## zinc-blende CdTe, P dopant on a Cd site (PCd)
HSE results
r_min(P–Te), charge state q = +1: 2.61 Å
P displacement from the ideal lattice site, charge state +1: 0.12 Å

## rupture of the silicon–oxygen bond of the low-k organosilicate model compound Si(CH₃)(OH)₂-OSiH₃ by H₃PO₄ in an aqueous medium, no explicit water beyond the model, etchant concentration 1 mol·L⁻¹, direct mechanism, no adduct formed
r2SCAN-D4/SMD//B3LYP-D4 results
remark: this method missed its lab check; the change with temperature is unreliable
per-bond log10 TST rate (rate in s⁻¹) for 1 M etchant at T = 80 °C: -3.1
per-bond log10 TST rate (rate in s⁻¹) for 1 M etchant at T = 160 °C: -1.9

## Al₂Cu (space group #140), Zr randomly substituted for Al, Al-site fraction 4%, overall site fraction 2.9/100, no phonons, direction-averaged
r2SCAN + Kubo-Greenwood on PBEsol geometries results
remark: many defects may have changed form on relaxing
ρ_res: 31.8 micro-ohm cm
residual electrical resistivity normalized by defect concentration: 11 μΩ cm per % of sites

## m-HfO₂, Si-W pair (SiHf–WHf), total spin moment of 2 μB in the -2 charge state and 1 μB in the -3 charge state, with a metastable structure in the -2 charge state
DD-r2SCAN results
remark: the pair isn't bound at some charges; such barriers missed their lab check, and real ones can be far lower
classical barrier to electron trapping by the defect in charge state -2, from configuration-coordinate curves: 0.01 eV
Marcus barrier height for electron trapping at the defect with charge -2: 0.01 eV

## bare (110)-oriented tantalum surface, surface Ta atom (bonded to H and 10 Ta; level with the adsorbate-free surface's top heavy atom) beside the adsorbed product of the step Hf(NMe2)4 → Hf(NMe2)3* + NMe2*, surface coverage 0.81 nm⁻²
RPBE ΔSCF on r2SCAN+rVV10 geometries results
remark: its lab check passed, but had no case like this; the product may have lower forms
Ta 4f7/2 core-level binding energy relative to E_F (calibrated against one experimental peak): 21.89 eV
Ta 4f7/2 binding energy shift relative to the substrate peak: 0.32 eV

## gas-phase ion-pair formation e⁻ + TeCl(NEt2) → TeCl⁻ + NEt2⁺ (rearranged) + e⁻
r2SCAN-D4//ωB97X-D3(BJ) results
remark: not checked against measurements
minimum energy thermochemically required for the reaction at 0 K: 4.79 eV

## isolated TiO₂(101) slab of 6 cation layers cleaved from bulk anatase (I41/amd), Sc-doped on Ti sites in a 2×1 cell, 2 Sc and 1 O vacancy per 39 Å² cell, bare, dopants in the outermost cation layer
one-shot HSE06 on r2SCAN+rVV10 orbitals and geometries results
remark: not checked against measurements; one-shot gaps come out too wide in this compound; the k-mesh can miss a band edge
depth of the conduction band minimum below the vacuum level of the face near the dopants: 3.58 eV
electron affinity (E_vac − E_C), far face: 4.24 eV
theoretical electronic band gap (counting any surface states): 4.13 eV

## amorphous multicomponent oxide with In, Ga and Zn cations in a mole ratio of 3:1:1, O atom (bonded to 4 In; 3.61 Å from the defect) at an O vacancy (charge 0; the missing O was bonded to 3 In; nearest metals In at 1.7 Å, In at 1.9 Å, In at 2.0 Å, In at 3.6 Å and Zn at 3.7 Å)
LAK on r2SCAN geometries results
remark: such values missed their lab check; a learned potential made the glass; the sign means little, as η is near 1
¹⁷O QCC (C_Q): -1.55 MHz

## NH₂-functionalized (101) face of α-cristobalite SiO₂ (4.9 groups/nm²), band of the wag of NH2 bonded to Hf and Si (mixed with the rock of NH2 bonded to Si; Si-N stretch of NH2 bonded to Si; the lower in wavenumber of 2 such; one mode per cell) at the reacting site after the step N-H* + HfCl4 → N-HfCl3* + HCl, cell covering 1.6 square nanometres
r2SCAN+rVV10 results
remark: such values missed their lab check in r2SCAN+rVV10; one of several forms of this termination; the product may have lower forms
ω_harm: 899 cm^-1

## gaseous AlMe3(OMe2), name: (dimethyl ether)trimethylaluminium
binary-encounter-Bethe (BEB) theory on G0W0 levels//ωB97X-D3(BJ) results
remark: not checked against measurements
electron energy at the peak of the ionisation cross section: 70 eV

## Pb substituting for Cu at the Σ9 (221)[1-10] symmetric tilt grain boundary in fcc Cu, one Pb atom per 0.39 nm² of boundary, pulled along its normal at 0 K with the lateral lattice held, 80-site bicrystal 5.1 Å across at its narrowest with boundaries 12 Å apart
r²SCAN results
remark: not checked against measurements; the boundary with Pb gave way in part first, so it may depend much on the loading steps
ideal tensile strength change Δσ_max/σ_max(clean GB): -24.4 %

## amorphous indium zinc oxide with an atomic In:Zn ratio of 1:1, In atom (bonded to 5 O; 2.78 Å from the defect) at an O vacancy (charge +2; the missing O was bonded to 4 In; nearest metals In at 2.6 Å, In at 2.7 Å, In at 2.7 Å, In at 2.8 Å and Zn at 3.4 Å)
LAK on r2SCAN geometries results
remark: such values missed their lab check, which had only other elements; a learned potential made the glass; includes a lasting rearrangement of the glass; the sign means little, as η is near 1
QCC C_Q for In-115: 160 MHz